When a substitutional Ge impurity at the Al site adjacent to a substitutional Si impurity at the Al site (GeAl–SiAl) in aluminum nitride AlN (charge +1, spin 1/2, about Cs symmetry, nucleus: Al with 4 N at 1.88 to 1.90 Å, 3.13 Å from the atom with the most spin, mean of 2 alike) is calculated with DD-PBE0 on HSE06 geometries (remark: this charge is never the stable one), the quadrupole coupling constant C_Q(²⁷Al) is -2.93 MHz and the spin-up minus spin-down electron count in the atom's Voronoi cell is 0.004 electrons.